rev-vdW-DF2 gives the transformation of surface-bound Hf(NH₃)F₄ into surface-bound Hf(NH₂)(HF)F₃ on the hafnium/nitrogen-terminated (100) face of HfN (remark: this method puts whole depositions too far uphill) a ΔrE for separately adsorbed species of 1.35 eV.

r²SCAN+rVV10//rev-vdW-DF2 gives CH₃CH₂OH* → CH₃CHOH* + H* on Ru(0001) with 1.9 chd per nm² (1.59 nm² cell, chd: 1,3-cyclohexadiene) (remark: not checked against measurements) a ΔrE for separately adsorbed species of -0.30 eV.

rev-vdW-DF2 gives the reaction Ti(cyclo[CCHCHCHCH])Cl3* → TiCl3* + cyclo[CCHCHCHCH]* on Si/Ti-terminated C54-TiSi2(131) (axes a < b < c) (remark: this method puts whole depositions too far uphill; an adsorbate's ring lies on the surface, and has nearly left its metal; close to its periodic image, so may depend on the cell's size) a ΔrE for separately adsorbed species of -1.40 eV.

r²SCAN+rVV10 gives the reaction B-C + CH3OH → B-OCH3 + H-C of one molecule with one B-C bond in amorphous SiBCN (hydrogen content 8 at.%, cell composition Si₂₈B₂₄N₅₄C₈H₁₀) (B–C 1.6 Å, one bond taken as typical, target B linked to 2 N and 1 C, outgoing C linked to 4 B at 108°/118°/119° to the bond) (remark: this method missed its lab check on reaction energies; the glass is a bond-switching model; this glass's gap and easiest reactions may be those of defects) an energy of the product minus that of the free molecule plus the empty glass of 0.67 eV.

rev-vdW-DF2//r²SCAN+rVV10 gives the etch step HBr(g) → Br (on 2 W) + H (on 1 W) (HBr splitting its H-Br bond, starting over W and N) on bare tetragonal W2N(001), of the β-Mo2N type (periodic surface cell, 1.46 nm² in area) (remark: not checked against measurements; its electronic state is in doubt; the surface is metastable, as it has a lower form) a reaction energy from the separated reactants to the product of -2.73 eV.

rev-vdW-DF2 gives the Ir(111) surface step HCOOH(a) → HCOO(a) + H(a) (1.9 MeCp/nm² preadsorbed) (slab area 1.61 × 10⁻¹⁴ cm² per cell) (remark: not checked against measurements) a ΔrE for separately adsorbed species of -0.64 eV.

RPBE//r²SCAN+rVV10 gives the reaction O-H* + ZrCl4 → O-ZrCl3* + HCl (first ligand exchange) on bixbyite-phase In₂O₃(111) with a hydroxyl coverage of 3.4 bridging OH per nm² (simulation box cross-sectional area: 1.78 nm2) (remark: not checked against measurements) an energy of the separated products relative to the separated reactants of 0.95 eV and a net energy change from isolated reactants to isolated products at the most favorable site examined of -0.19 eV.

r²SCAN+rVV10 predicts that the etch step (*N)(*O)2SiF + HF(g) → (*N)(*O)SiF2 + *OH (HF breaking the Si-O back bond) on amorphous Si2N2O with 1.7 NH2, 3.4 OH and 3.4 NH per nm² (at the Si that starts bonded to F at 1.59, O at 1.62, O at 1.62 and N at 1.70 Å, whose 1.62 Å bond breaks, 1.18 nm² cell) (remark: not checked against measurements; its edge-sharing tetrahedra may be unusually reactive; one patch of a glass that a learned potential made; one site of one small amorphous model; the surface is metastable, as it has a lower form) has a reaction energy from separated reactants to product of -0.46 eV.

HSE06-D3(BJ)//r²SCAN+rVV10 gives the etch step (*Si)(*SiH)2SiH + F2(g) → (*Si)(*SiH)2SiF + HF(g) (F2 replacing H) on Si(110), with one H on each top Si atom (1.25 nm² cell) (remark: not checked against measurements) an energy of the separated products relative to the separated reactants of -6.65 eV.

rev-vdW-DF2 on r²SCAN+rVV10 geometries gives the reaction Si-CH3 + H2S → Si-SH + CH4 of one molecule with one Si-CH3 bond in organosilicate glass (SiCOH) in porous form (methyl:Si = 2:3, cell formula Si₂₇C₁₈O₄₅H₅₄) (at one 1.84 Å bond picked as typical, with the attacked Si bonded to O at 1.62, O at 1.62, O at 1.64 and C at 1.84 Å, and the leaving C to H at 1.09, H at 1.09, H at 1.10 and Si at 1.84 Å at angles of 111°, 111° and 111° to the bond) (remark: the same calculation in r2SCAN+rVV10 missed its lab check on reaction energies; the glass is a bond-switching model) a reaction energy ΔE (from the isolated molecule and bare glass, byproduct released as gas, negative if favorable) of -0.62 eV.

rev-vdW-DF2 predicts that Cl elimination from adsorbed cyclo[CH(SiCl₂)CHCHCHCH] to adsorbed cyclo[CH(SiCl)CHCHCHCH] plus adsorbed Cl on the Si-terminated Mo₅Si₃(110) surface (remark: not checked against measurements) has a ΔrE for separately adsorbed species of -0.35 eV.

rev-vdW-DF2//r²SCAN+rVV10 gives the ligand transfer F* + BCl3 → Cl* + BFCl2, which hands Cl to a top Sc atom (originally bonded to 5 F; already with 2 Cl in place of as many F) on ScF₃(100) slab at its fivefold-coordinated site (periodic surface cell, 1.62 nm² in area) (remark: not checked against measurements; other bonds change too) a net reaction energy including product desorption, relative to the separated reactants of -0.55 eV, a reaction energy to the adsorbed products, referenced to the separated reactants, excluding desorption of -1.56 eV and a reaction energy of the product desorption step of 1.01 eV.

ωB97M-V//r²SCAN+rVV10 predicts that the reaction Ga(CH3)3(g) → Ga(CH3)2* + CH3* (dissociative adsorption; Ga(CH3)2 goes to the As atom and CH3 to the Al atom) at two bonded surface atoms (bare Al and bare As) on GaAs(110) surface without adsorbates (slab model with a 1.35 nm² lateral cell) (remark: not checked against measurements) has a reaction energy relative to the separated reactants of -1.76 eV.

rev-vdW-DF2//r²SCAN+rVV10 predicts that the reaction CH3* + H* → CH4(g) (recombinative desorption) at two bonded surface atoms (Al-CH3 and As-H) on AlAs(110) slab, otherwise clean (simulation box cross-sectional area: 1.36 nm2) (remark: not checked against measurements) has an energy of the separated products relative to the initial state of -0.02 eV, a reaction energy to the adsorbed products, before desorption of -0.18 eV and an energy cost of releasing the product molecule from the surface into the gas phase of 0.16 eV.

optB88-vdW//rev-vdW-DF2 predicts that the reaction CH3CH(CH3)NC(CH2)NC(CH2)CH3* → CH3C(CH2)NC(CH2)NC(CH3)CH3* + H* on Al/Cu-terminated η2-CuAl(001) (axes b < c < a) (remark: not checked against measurements) has a ΔrE for separately adsorbed species of 0.51 eV.

r²SCAN+rVV10//rev-vdW-DF2 gives the reaction NiCl2* → NiCl* + Cl* on Ni-terminated δ-Ni2Si(100) (axes b < a < c) precovered with 5.7 Cl per nm² (slab area 1.05 × 10⁻¹⁴ cm² per cell) (remark: this method puts whole depositions too far uphill; an adsorbed state may be short-lived; it may split as it lands) a ΔrE for separately adsorbed species of -0.11 eV.

optB88-vdW//rev-vdW-DF2 gives Al(N(CH₃)₂)2* → Al(N(CH₃)₂)* + N(CH₃)₂* on the Al/Ru-terminated RuAl(110) surface (remark: this method puts whole depositions too far uphill) a ΔrE for separately adsorbed species of 0.25 eV.

r²SCAN+rVV10 predicts that the reaction La-O + CH3OH → La-OCH3 + H-O of one molecule with one La-O bond in amorphous LaAlO3 (lowest found in a search over such bonds) (remark: this method missed its lab check on reaction energies; a learned potential made the glass; the search is unsure in glasses with a metal; the attacked bond doesn't fully break) has an energy of the product minus that of the free molecule plus the empty glass of -1.37 eV.

RPBE//rev-vdW-DF2 predicts that the reaction CH3CH(CH3)CH3* → CH3C(CH3)CH3* + H* on Al-terminated NiAl(100) (remark: not checked against measurements) has a ΔrE for separately adsorbed species of -0.06 eV.

rev-vdW-DF2 gives the splitting of Ni(PF₃)₄* into Ni(PF₃)₃* and PF₃* on the Ni₂Al₃(101̄1) surface with aluminum as the outermost layer (remark: this method puts whole depositions too far uphill; an adsorbate has partly split) a ΔrE for separately adsorbed species of -2.36 eV.

rev-vdW-DF2//r²SCAN+rVV10 predicts that the etch step XeF2(g) → 2 F (each on 1 Ta) + Xe (near the surface, with no covalent bond to it) (XeF2 breaking its Xe-F bond) on bare cubic TaN(100), distorted (periodic surface cell, 1.54 nm² in area) (remark: not checked against measurements; its electronic state is in doubt; the ideal slab's distortion is peculiar to this cell) has a reaction energy from the separated reactants to the product of -7.90 eV.

RPBE//rev-vdW-DF2 gives the surface reaction MoBr₄* + Si* ⟶ MoBr₃* + SiBr* over Si-terminated Mo₃Si(110) with 17.7 nm⁻² of preadsorbed Si (slab area 1.35 × 10⁻¹⁴ cm² per cell) (remark: this method puts whole depositions too far uphill; the surface itself rearranges; an adsorbed state may be short-lived; the search may have missed a lower arrangement of the layer) a ΔrE for separately adsorbed species of -1.56 eV.

RPBE//rev-vdW-DF2 gives the reaction CH3CCH2* → CH3CCH* + H* on Si/Ti-terminated Ti5Si3(0001) (remark: not checked against measurements; the program warned about an electronic state) a ΔrE for separately adsorbed species of -1.85 eV.

optB88-vdW//rev-vdW-DF2 gives the reaction HI* → H* + I* on Ru/Si-terminated CsCl-type RuSi(110) precovered with 5.1 I per nm² (slab area 0.97 × 10⁻¹⁴ cm² per cell) (remark: not checked against measurements; the layer rearranges into a higher form than its reference, and a lower one may exist) a ΔrE for separately adsorbed species of -0.35 eV.